- orthorhombic CaLaCo<sub>2</sub> [Amm2, #38]: r2SCAN formation energy 0.12 eV per atom
- tetragonal YRuGe [I4/mmm, #139]: r2SCAN formation energy -0.81 eV per atom
- orthorhombic Ir<sub>6</sub>CuGa<sub>5</sub> [Cmmm, #65]: r2SCAN formation energy -0.40 eV per atom
- RbCdP [P-6m2]: r2SCAN+rVV10 formation energy -0.44 eV per atom
- orthorhombic InGe<sub>2</sub>Te<sub>3</sub> [Immm, #71]: r2SCAN+rVV10 formation energy -0.13 eV per atom
- HfZr5N4 [C2/m]: r2SCAN formation energy -1.56 eV per atom
- hexagonal CrMoN<sub>2</sub> [P6<sub>3</sub>/mmc, #194]: r2SCAN formation energy -0.64 eV per atom
- triclinic Pd<sub>4</sub>Ag<sub>7</sub>Au [P-1, #2]: r2SCAN formation energy -0.08 eV per atom